At the r2SCAN level, GaZn₂Au₄Ca in R-3m, No. 166 shows a total DOS at the Fermi energy calculated with SOC of 0.34 per eV per atom.
According to r2SCAN, In₂SrSi₂O₈ in P2₁/c, No. 14 has a number of 2p electrons per oxygen atom in filled states of 5.1 and a centre of gravity of the occupied O 2p states with respect to the top of the valence band of -2.26 eV.
At the r2SCAN level, AlLa in Cmcm, No. 63 shows an interband ε2 at 3 eV of 12 and an interband ε2 at 5 eV of 6.6.
According to r2SCAN, Ni7Au in Fm-3m has a crystal density of 11 g/cm³.
According to r2SCAN, Ru₂YSi₂ in I4/mmm, No. 139 has a N(EF) of 0.42 per eV per atom.
According to r2SCAN, V₂CaTeO₈ in C2/m, No. 12 has a NN V–O separation of 1.64 Å, a NN Te–O separation of 2.12 Å and a NN Ca–O separation of 2.34 Å.
According to r2SCAN, SnRh₂Y₃ in P4/mmm, No. 123 has a NN Y–Rh separation of 2.94 Å and a NN Y–Sn separation of 3.32 Å.
According to r2SCAN, Sr2PdAu3Zn4 in P-4m2 has an interband ε2 at 3 eV of 5.6 and an interband ε2 at 5 eV of 4.4.